Computed values

formula	space group	case	method	remark	result
Co₁₀SnGe₂O₁₆	R3̄m	-	r²SCAN+U	-	maximum magnetic moment on an individual atom 2.62 μB; Js 0.46 T; energy change from FM to the most stable non-FM ordering -37 meV per magnetic atom
MoTe₇S₈O₃₂	P1	-	r2SCAN meta-GGA	the magnetic order is undecided	maximum magnetic moment on an individual atom 0.98 μB; Js 0.03 T; energy change from FM to the most stable non-FM ordering 0.0 meV per magnetic atom
hafnium niobium boride (HfNbB₂)	Amm2	(001) surface plane	r2SCAN meta-GGA	-	specific surface energy 2.57 J m-2
TaNb3C4	Cmmm	-	r2SCAN meta-GGA	-	ρ 9.39 g cm⁻³; energy relative to competing phases 12 meV/atom; E_coh per atom 7.85 eV per atom; DOS at the Fermi level 0.33 per eV per atom
LuScTa2O8	P2	-	r2SCAN meta-GGA	-	calculated electronic band gap 4.65 eV
BeZnSi2As4	I-4	V on Si's site	the study of a defect in HSE06 (with r²SCAN's lattice and size correction)	-	EA − E_VBM of the defect (HSE06) 0.23 eV; HSE06 trap depth of the deepest defect level, relative to the nearest band edge 0.23 eV
ZrSiSb	P4/nmm	-	r2SCAN meta-GGA	-	incompressibility 112 GPa
CoSn(PO₄)₂	P2₁/m	neutral V_{O}, O-rich regime	r²SCAN+U	-	defect formation enthalpy ΔHf 4.04 eV
mercury cadmium ruthenium selenide (Hg₃Cd₈RuSe₁₂)	P1	-	r²SCAN+rVV10	-	maximum magnetic moment on an individual atom 1.25 μB; Js 0.03 T
Ba₃ZnON₂	P4/mmm	-	r²SCAN+rVV10	-	ρ 5.67 g cm⁻³; energy relative to competing phases 9 meV/atom; E_coh per atom 4.23 eV per atom
Hf3SnO8	P1	-	r2SCAN meta-GGA	-	optical permittivity ε_opt 4.46; min. optical phonon freq. (Γ point) 103 cm^-1; maximum zone-center phonon frequency with LO-TO splitting 781 cm^-1
chalcopyrite copper aluminium diselenide	-	-	HSE06+D3	-	formation energy per atom -0.76 eV per atom
Fe5Al3Ge2	Cmcm	-	r2SCAN meta-GGA	-	maximum magnetic moment on an individual atom 2.52 μB; Js 0.00 T; absolute DOS spin polarization at EF 0.00 %; energy change from FM to the most stable non-FM ordering -17 meV per magnetic atom
YCoSc6Br12	R-3	-	r²SCAN+rVV10	-	formation energy per atom -1.72 eV per atom
lanthanum iridium telluride (La₄Ir₂Te)	R3̄m	-	r²SCAN+D4	-	incompressibility 42 GPa
Mn(BF₄)F	C2/c	-	r²SCAN+U	-	total magnetic moment per atom 0.00 μB per atom